amorphous InGaZnO4, O atom (bonded to 2 In, 1 Ga and 1 Zn; 2.71 Å from the defect) at an O vacancy (charge 0; the missing O was bonded to 2 In and 1 Ga; nearest metals In at 1.9 Å, In at 1.9 Å, Ga at 3.0 Å, In at 3.1 Å and Ga at 3.5 Å)
functional: r2SCAN
remark: such values missed their lab check; a learned potential made the glass
¹⁷O QCC (C_Q): 4.87 MHz
quadrupolar asymmetry: 0.35